Simulation summary

AgB2Ti2 [Cmmm, #65]; PET-OMAD-S (machine-learned potential); minimum optical phonon frequency ω_min at the Γ point (imaginary modes negative): 146.2 cm-1
Hf2Te6Ti [R-3, #148]; rVV10; minimum optical phonon frequency ω_min at the Γ point (imaginary modes negative): 56.79 cm-1